*Al(CH₃)F₂ → *Al(CH₃)F + *F on the Al/Ru-terminated RuAl(110) facet by rev-vdW-DF2 (remark: this method puts whole depositions too far uphill) => reaction energy (each species adsorbed separately) 0.57 eV
CF₃C(O)CHC(CF₂)OH* → CF₂C(O)CHC(CF₃)O* + H* step on a η2-CuAl(001) slab with Al/Cu termination, Miller indices referred to axes b < c < a by rev-vdW-DF2 (remark: not checked against measurements) => reaction energy (each species adsorbed separately) -0.82 eV